When the F_C–Sc_Si pair in 4H-carborundum (#186) (most stable geometry for each charge state) is calculated with HSE06 (remark: not checked against measurements), the formation enthalpy change ΔH_f of the defect (q = +2, E_F = E_VBM) at -1.5% hydrostatic volumetric strain is 238 meV, the formation enthalpy change ΔH_f of the defect (q = +2, E_F = E_VBM) at +1.5% hydrostatic volumetric strain is -238 meV, the change in defect formation energy at -2% biaxial strain in the (001) plane for charge state +2, with the Fermi level at the VBM is 777 meV, the change in defect formation energy at +2% biaxial strain in the (001) plane for charge state +2, with the Fermi level at the VBM is -490 meV, the change in defect formation energy at -1% strain under uniaxial stress along [100] for charge state +2, most favorable orientation, Fermi level at the VBM is 244 meV and the change in defect formation energy at +1% strain under uniaxial stress along [100] for charge state +2, most favorable orientation, Fermi level at the VBM is -67 meV.
When the Zr_La–O_i pair in hexagonal lanthanum sesquioxide (most stable geometry for each charge state) is calculated with HSE06 (remark: not checked against measurements), the formation enthalpy change ΔH_f of the defect (q = +1, E_F = E_VBM) at -1.5% hydrostatic volumetric strain is 41 meV, the formation enthalpy change ΔH_f of the defect (q = +1, E_F = E_VBM) at +1.5% hydrostatic volumetric strain is -45 meV, the change in defect formation energy at -2% biaxial strain in the (001) plane for charge state +1, with the Fermi level at the VBM is -76 meV, the change in defect formation energy at +2% biaxial strain in the (001) plane for charge state +1, with the Fermi level at the VBM is 105 meV, the change in defect formation energy at -1% strain under uniaxial stress along [100] for charge state +1, most favorable orientation, Fermi level at the VBM is -37 meV and the change in defect formation energy at +1% strain under uniaxial stress along [100] for charge state +1, most favorable orientation, Fermi level at the VBM is -25 meV.
We ran HSE06 on the Au_Ga defect in CuAu-I ordered In0.5Ga0.5As (#115) (alloy with ordered site occupancies, energetically preferred defect structure taken separately for each charge) (remark: the spin is unsure; not checked against measurements) and found that its formation energy change ΔE_form of the defect in charge state 0 for a -1.5% hydrostatic change in cell volume is 14 meV, its formation energy change ΔE_form of the defect in charge state 0 for a +1.5% hydrostatic change in cell volume is -14 meV, its E_form(ε_biax = -2%) − E_form(ε_biax = 0), (001) plane, q = 0 is 271 meV, its E_form(ε_biax = +2%) − E_form(ε_biax = 0), (001) plane, q = 0 is -243 meV, its change in formation energy at -1% strain under uniaxial stress along [100] of the tetragonal cell, charge state 0 is 64 meV and its change in formation energy at +1% strain under uniaxial stress along [100] of the tetragonal cell, charge state 0 is -61 meV.
We ran HSE06 on Zn on Ga's site next to interstitial H in zinc-blende GaAs (F-43m) (in its lowest form at each charge) and found that its formation energy change ΔE_form of the defect in charge state 0 for a -1.5% hydrostatic change in cell volume is 71 meV, its formation energy change ΔE_form of the defect in charge state 0 for a +1.5% hydrostatic change in cell volume is -70 meV, its ΔE_f at +2% biaxial strain in the (001) plane, lowest-energy defect orientation, q = 0 is -120 meV, its formation enthalpy change of the defect in charge state 0 with uniaxial loading along [110] to -1% strain, preferred orientation is 20 meV and its formation enthalpy change of the defect in charge state 0 with uniaxial loading along [110] to +1% strain, preferred orientation is -37 meV.
When the Os_Ge defect in rutile germanium(IV) oxide (#136) (most stable geometry for each charge state) is calculated with HSE06 (remark: not checked against measurements), the formation enthalpy change ΔH_f of the defect (q = +2, E_F = E_VBM) at -1.5% hydrostatic volumetric strain is 111 meV, the formation enthalpy change ΔH_f of the defect (q = +2, E_F = E_VBM) at +1.5% hydrostatic volumetric strain is -110 meV, the change in defect formation energy at -2% biaxial strain in the (001) plane for charge state +2, with the Fermi level at the VBM is 24 meV, the change in defect formation energy at +2% biaxial strain in the (001) plane for charge state +2, with the Fermi level at the VBM is -60 meV, the change in defect formation energy at -1% strain under uniaxial stress along [100], charge state +2, Fermi level at the VBM is -8 meV and the change in defect formation energy at +1% strain under uniaxial stress along [100], charge state +2, Fermi level at the VBM is -19 meV.
When Cl on Te's site next to a vacancy of Cd in zinc-blende CdTe (F-43m) (in its lowest form at each charge) is calculated with HSE06 (remark: not checked against measurements), the formation enthalpy change ΔH_f of the defect (q = +1, E_F = E_VBM) at -1.5% hydrostatic volumetric strain is -21 meV, the formation enthalpy change ΔH_f of the defect (q = +1, E_F = E_VBM) at +1.5% hydrostatic volumetric strain is -2 meV, the strain-induced change in formation energy of the defect in charge state +1 with the Fermi level at the valence band maximum, most favourable orientation, (001) biaxial strain of -2% is -86 meV, the strain-induced change in formation energy of the defect in charge state +1 with the Fermi level at the valence band maximum, most favourable orientation, (001) biaxial strain of +2% is 27 meV, the change in defect formation energy at -1% strain under uniaxial stress along [110] for charge state +1, most favorable orientation, Fermi level at the VBM is -15 meV and the change in defect formation energy at +1% strain under uniaxial stress along [110] for charge state +1, most favorable orientation, Fermi level at the VBM is 4 meV.
We ran HSE06 on the Be_Al–V_N pair in wurtzite aluminium nitride (#186) (most stable geometry for each charge state) (remark: not checked against measurements) and found that its formation enthalpy change ΔH_f of the defect (q = +1, E_F = E_VBM) at -1.5% hydrostatic volumetric strain is -27 meV, its formation enthalpy change ΔH_f of the defect (q = +1, E_F = E_VBM) at +1.5% hydrostatic volumetric strain is 16 meV, its change in defect formation energy at -2% biaxial strain in the (001) plane for charge state +1, with the Fermi level at the VBM is -211 meV, its change in defect formation energy at +2% biaxial strain in the (001) plane for charge state +1, with the Fermi level at the VBM is 113 meV, its change in defect formation energy at -1% strain under uniaxial stress along [100] for charge state +1, most favorable orientation, Fermi level at the VBM is -74 meV and its change in defect formation energy at +1% strain under uniaxial stress along [100] for charge state +1, most favorable orientation, Fermi level at the VBM is 9 meV.
We ran RPBE on the Ag_Co defect in face-centered cubic cobalt metal (remark: this method missed its lab check) and found that its change in defect formation energy at -1.5% volumetric strain under hydrostatic deformation is 129 meV, its change in defect formation energy at +1.5% volumetric strain under hydrostatic deformation is -124 meV, its E_f(ε) − E_f(0) for biaxial strain ε = -2% in the (111) plane is 259 meV, its E_f(ε) − E_f(0) for biaxial strain ε = +2% in the (111) plane is -234 meV, its formation energy relative to the unstrained crystal at -1% strain under [100] uniaxial stress is 23 meV and its formation energy relative to the unstrained crystal at +1% strain under [100] uniaxial stress is -23 meV.
When Ga on Mg's site next to Na on Mg's site in MgO (Fm-3m) (in its lowest form at each charge) is calculated with HSE06 (remark: the pair may not be bound; not checked against measurements), the formation enthalpy change ΔH_f of the defect (q = -2, E_F = E_VBM) at -1.5% hydrostatic volumetric strain is 339 meV, the formation enthalpy change ΔH_f of the defect (q = -2, E_F = E_VBM) at +1.5% hydrostatic volumetric strain is -333 meV, the strain-induced change in formation energy of the defect in charge state -2 with the Fermi level at the valence band maximum, most favourable orientation, (001) biaxial strain of -2% is 524 meV, the strain-induced change in formation energy of the defect in charge state -2 with the Fermi level at the valence band maximum, most favourable orientation, (001) biaxial strain of +2% is -649 meV, the change in defect formation energy at -1% strain under uniaxial stress along [110] for charge state -2, most favorable orientation, Fermi level at the VBM is 61 meV and the change in defect formation energy at +1% strain under uniaxial stress along [110] for charge state -2, most favorable orientation, Fermi level at the VBM is -254 meV.
We ran HSE06 on the Zn_Si–Co_i pair in diamond cubic elemental silicon (#227) (most stable geometry for each charge state) (remark: the spin is unsure) and found that its formation enthalpy change ΔH_f of the defect (q = +1, E_F = E_VBM) at -1.5% hydrostatic volumetric strain is 58 meV, its formation enthalpy change ΔH_f of the defect (q = +1, E_F = E_VBM) at +1.5% hydrostatic volumetric strain is -59 meV and its change in defect formation energy at +1% strain under uniaxial stress along [110] for charge state +1, most favorable orientation, Fermi level at the VBM is -24 meV.
When the P_Ti defect in cubic titanium(IV) carbide is calculated with PBEsol (remark: not checked against measurements), the change in defect formation energy at -1.5% volumetric strain under hydrostatic deformation is -75 meV, the change in defect formation energy at +1.5% volumetric strain under hydrostatic deformation is 67 meV, the E_f(ε) − E_f(0) for biaxial strain ε = -2% in the (001) plane is -208 meV, the E_f(ε) − E_f(0) for biaxial strain ε = +2% in the (001) plane is 81 meV, the formation energy relative to the unstrained crystal at -1% strain under [100] uniaxial stress is -39 meV and the formation energy relative to the unstrained crystal at +1% strain under [100] uniaxial stress is 22 meV.
We ran HSE06 on the Ca_Ga–Mn_Ga pair in wurtzite gallium mononitride (#186) (most stable geometry for each charge state) (remark: not checked against measurements) and found that its formation enthalpy change ΔH_f of the defect (q = -1, E_F = E_VBM) at -1.5% hydrostatic volumetric strain is 230 meV, its formation enthalpy change ΔH_f of the defect (q = -1, E_F = E_VBM) at +1.5% hydrostatic volumetric strain is -227 meV, its change in defect formation energy at -2% biaxial strain in the (001) plane for charge state -1, with the Fermi level at the VBM is 490 meV, its change in defect formation energy at +2% biaxial strain in the (001) plane for charge state -1, with the Fermi level at the VBM is -746 meV, its change in defect formation energy at -1% strain under uniaxial stress along [100] for charge state -1, most favorable orientation, Fermi level at the VBM is 46 meV and its change in defect formation energy at +1% strain under uniaxial stress along [100] for charge state -1, most favorable orientation, Fermi level at the VBM is -146 meV.
We ran HSE06 on the V_Zn–H_i pair in zinc telluride (ZnTe) (#216) (most stable geometry for each charge state) (remark: not checked against measurements) and found that its formation energy change ΔE_form of the defect in charge state 0 for a -1.5% hydrostatic change in cell volume is -29 meV, its formation energy change ΔE_form of the defect in charge state 0 for a +1.5% hydrostatic change in cell volume is 14 meV, its ΔE_f at -2% biaxial strain in the (001) plane, lowest-energy defect orientation, q = 0 is -126 meV, its ΔE_f at +2% biaxial strain in the (001) plane, lowest-energy defect orientation, q = 0 is -40 meV, its formation enthalpy change of the defect in charge state 0 with uniaxial loading along [110] to -1% strain, preferred orientation is -46 meV and its formation enthalpy change of the defect in charge state 0 with uniaxial loading along [110] to +1% strain, preferred orientation is -17 meV.
We ran HSE06 on N on O's site next to Si on Zr's site in monoclinic ZrO2 (P21/c) (in its lowest form at each charge) (remark: not checked against measurements) and found that its formation enthalpy change ΔH_f of the defect (q = -1, E_F = E_VBM) at -1.5% hydrostatic volumetric strain is 67 meV, its formation enthalpy change ΔH_f of the defect (q = -1, E_F = E_VBM) at +1.5% hydrostatic volumetric strain is -34 meV, its change in defect formation energy at -2% biaxial strain in the (001) plane for charge state -1, with the Fermi level at the VBM is -187 meV, its change in defect formation energy at +2% biaxial strain in the (001) plane for charge state -1, with the Fermi level at the VBM is 68 meV, its change in defect formation energy at -1% strain under uniaxial stress along [100], charge state -1, Fermi level at the VBM is 18 meV and its change in defect formation energy at +1% strain under uniaxial stress along [100], charge state -1, Fermi level at the VBM is -8 meV.
When the In_Hf–S_O pair in monoclinic hafnium(IV) oxide (#14) (most stable geometry for each charge state) is calculated with HSE06 (remark: not checked against measurements), the formation enthalpy change ΔH_f of the defect (q = +1, E_F = E_VBM) at -1.5% hydrostatic volumetric strain is 179 meV, the formation enthalpy change ΔH_f of the defect (q = +1, E_F = E_VBM) at +1.5% hydrostatic volumetric strain is -192 meV, the change in defect formation energy at -2% biaxial strain in the (001) plane for charge state +1, with the Fermi level at the VBM is 418 meV, the change in defect formation energy at +2% biaxial strain in the (001) plane for charge state +1, with the Fermi level at the VBM is -450 meV, the change in defect formation energy at -1% strain under uniaxial stress along [100], charge state +1, Fermi level at the VBM is 51 meV and the change in defect formation energy at +1% strain under uniaxial stress along [100], charge state +1, Fermi level at the VBM is -54 meV.
We ran HSE06 on the F_O–Zn_Sn pair in cassiterite (tin(IV) oxide) (most stable geometry for each charge state) (remark: the supercell may bias an open shell's anisotropy; not checked against measurements) and found that its formation energy change ΔE_form of the defect in charge state 0 for a -1.5% hydrostatic change in cell volume is 45 meV, its formation energy change ΔE_form of the defect in charge state 0 for a +1.5% hydrostatic change in cell volume is -55 meV, its E_form(ε_biax = -2%) − E_form(ε_biax = 0), (001) plane, q = 0 is 89 meV, its E_form(ε_biax = +2%) − E_form(ε_biax = 0), (001) plane, q = 0 is -137 meV, its formation energy change ΔE_form of the defect in charge state 0 (uniaxial stress ∥ [100], -1% strain) is 9 meV and its formation energy change ΔE_form of the defect in charge state 0 (uniaxial stress ∥ [100], +1% strain) is -13 meV.